DFT results

Task: estimate the r²SCAN result for CsLi2Cl3 [Cmcm].
Answer: formation enthalpy -2.14 eV atom⁻¹

Task: estimate the PBE result for PdS [P63/mmc].
Answer: formation enthalpy -0.17 eV atom⁻¹
In experiments on PdS (P42/m), the formation enthalpy is -75 kJ/mol.

Q: What does vdW-DF-C09 give for Fe4Ni [I4/mmm] (remark: doubtful: it includes the strain energy of another functional's geometry)?
A: The formation enthalpy is 0.04 eV atom⁻¹.

Q: What does MS2 give for In2SbAs [Cm] (Cm order)?
A: The formation enthalpy is -0.14 eV atom⁻¹.